Calculated properties

crystal, space group, case, method, result, measured
Sr2SiO4, "I4/mmm, #139", -, r2SCAN meta-GGA, ΔHf -3.10 eV per atom, Sr2SiO4 (phase not stated): formation enthalpy = -3.3617 eV/atom (298 K)
C10H4Cl5NO2S, P-1, -1% uniaxial strain along [001], BEEF-vdW, conduction-band effective mass 5.51 m0, -
Zr2MoC2, "P-6m2, #187", -, PET-OMAD-S (machine-learned potential), softest optical mode frequency at q = 0 (negative if unstable) -69.60 cm⁻¹, -
Hf2SnSSe5, "Cm, #8", -, r2SCAN+D3(BJ), unit cell dimension a 6.529 angstrom; b-axis length 11.24 angstrom; c-axis length 6.226 angstrom; ρ 6.562 g/cm³; average distance from each atom to its closest neighbor 2.617 angstrom; cell angle beta (conventional cell) 90.42 °, -